formula & symmetry & system & theory & remark & result \\
\hline
CrB-type NiB & - & Br-on-B substitution (Br_B), 1/12 substitution & DFT (PBEsol) & - & average DOS within approximately ±0.4 eV of the Fermi level 0.405 states/eV per atom \\
YScAs2O8 & I-4m2 & neutral As antisite on the Sc site (As_Sc), 48-atom host supercell, chemical potentials taken from the elemental phases & r2SCAN+D3(BJ) & - & E_form 8.7 eV \\
ordered Cd0.5Hg0.5S0.75Se0.25 & Pm & - & HSE06 hybrid DFT & - & calculated width of the largest electronic gap close to E_F 0.893 eV; calculated HOMO-LUMO energy gap ΔE_HL 0.893 eV \\
HgSe & - & neutral Se monovacancy (V_Se) in a sheet, supercell size: 32 atoms & HSE06 hybrid DFT & doubtful & electron affinity χ 4.1 eV \\
Ag2HgGeS3Te & Cm & Cl-on-Te substitution (Cl_Te), 1/4 substitution & MACE-MPA-0 (machine-learned potential) & - & substitutional energy -0.8 eV \\
Hf3Ti2In3 & P63/mcm & Mg-on-In substitution (Mg_In), with 8.33% magnesium & DFT (PBEsol) & - & average DOS within approximately ±0.4 eV of the Fermi level 1.117 states/eV per atom \\
TaPO5 & P4/nmm & neutral native O interstitial (O_i), 28-atom host supercell, chemical potentials taken from the elemental phases & r2SCAN meta-GGA & - & E_form 1.9 eV \\
KNCO & R3m & - & DFT (PBEsol) & - & a 4.131 angstrom; c lattice constant 15.88 angstrom \\